Computed values

alpha-magnesium silver antimonide was studied in r2SCAN-L (remark: doubtful: it includes the strain energy of another functional's geometry), where its enthalpy of formation equals -0.22 eV/atom.

Within PBEsol, the (110) surface of Fe2CoGe [F-43m] (8.0 Å film) is found to have a γ<sub>surf</sub> of 2.21 J/m2.

Within r²SCAN, Hf substituting for Ti in CaTiSb2 [R-3m] (14.3% Hf) is found to have an a-axis lattice constant of 4.116 angstrom, a cell parameter along the c axis of 21.75 angstrom, an average distance from the dopant site to its 6 nearest neighbors of 2.905 angstrom and a relative change in mean atomic volume of 0.977 %.

Within Stillinger-Weber (force field), Cd6Se4TeS [C222] is found to have a bulk modulus K of 53 GPa.

Within TASK, a substitutional silver impurity at the cadmium site in rhombohedral CdGaSbSe [R3m] (14.3% Ag doping) is found to have a calculated largest spacing between adjacent energy levels near the Fermi level of 1.133 eV and a calculated electronic gap between occupied and empty levels of 0.000 eV.

rhombohedral SnSiO<sub>3</sub> [R-3] was studied in DD-RSH-CAM, where its calculated largest spacing between adjacent energy levels near the Fermi level equals 3.930 eV and its calculated electronic gap between occupied and empty levels equals 3.930 eV.

Within GAM, InAl5 [P4/mmm] (remark: without LO-TO splitting) is found to have a highest Γ-point phonon frequency of 373 1/cm.

A 2D slab of monoclinic CdPSe<sub>2</sub>S [C2/m] (2L) was studied in PET-OMat-S+D3(BJ) (machine-learned potential), where its energy of cleavage equals 0.30 J/m2.